Simulation summary

| Formula | System | Method | Remark | Segregation energy from a substitutional site in bulk Cu (negative if bound) (most stable site) [eV] |
|---|---|---|---|---|
| Ti solute at the Σ9(114)[1-10] STGB in fcc Cu | solute concentration at the boundary of 1 atom/1.08 nm² | DFT (PBEsol) | the same calculation in r2SCAN missed its lab check | -0.41 |